First-principles data

PBEsol run on SnSi3O8 (space group Pmmm) finished: a = 2.812 Å, lattice parameter b = 6.153 Å, unit-cell parameter c = 6.207 Å
PBEsol run on 4H-BaRuO3 (space group P63/mmc), Zr substituting for Ru, 1 in 8 finished: mean density of states in a window of roughly ±0.4 eV centred on EF = 0.560 states/eV per atom